DFT results

[r2SCAN shifted to the HSE06 gap] Ac3ScRh2O9 (P-3m1): energy at which direct absorption first reaches 1 per micrometre = 3.35 eV, calculated absorption edge offset above E_g = 0.38 eV, energy at which direct absorption first reaches 10 per micrometre = 4.56 eV, direct contribution to the absorption coefficient at 589 nm = 0.00 per μm, maximum theoretical PV efficiency for a 0.5-micrometer-thick absorber (direct absorption only) = 2.5 %